Simulation summary

| Formula | Symmetry | Case | Theory | E_surf [J/m²] |
|---|---|---|---|---|
| Ba₂Nb₂O₇(130) surface | Cmc2₁, No. 36 | O-terminated, with O and Ba beneath | DFT-r2SCAN | 0.89 |
| Ca₃IrO₆(10-1) surface | P2₁/c, No. 14 | O-terminated, with O beneath | DFT-r2SCAN | 1.30 |
| Heusler Pd2TiAl | Fm-3m | (111) surface, ending in half a plane of Al over Pd | DFT-r2SCAN | 1.77 |
| LaRhSn₂(150) surface | Cmcm, No. 63 | terminated by 2 Rh, with Sn beneath | DFT-r2SCAN | 0.85 |
| PrAsSe(111) surface | P4/nmm, No. 129 | Pr-terminated, with Se beneath | DFT-r2SCAN | 0.52 |
| La₃Ir₂(11-26) surface | R-3, No. 148 | La₃Ir-terminated, with La₃Ir₄ beneath | DFT-r2SCAN | 0.90 |
| CsTaB2O6 | Pmn21 | (110) surface, ending in BO2 over 2 O | DFT-r2SCAN | 0.86 |
| Al₂(SeO₄)₃(01-12) surface | R-3, No. 148 | terminated by half a plane of O, with half a plane of O and O beneath | DFT-r2SCAN | 0.44 |
| Al(OH)₂I·2H₂O(100) surface | C2/c, No. 15 | terminated by half a plane of H, with H beneath | r2SCAN+rVV10 | 0.28 |
| AlB2-type YB₂(10-10) surface | P6/mmm, No. 191 | terminated by half a plane of Y, with B beneath | DFT-r2SCAN | 2.37 |
| B11 ZrAg(101) surface | - | Zr-terminated, with Ag beneath | DFT-r2SCAN | 1.77 |
| SmBr₃(010) surface | Cmcm, No. 63 | Br-terminated, with 2 Br beneath | r2SCAN+rVV10 | 0.13 |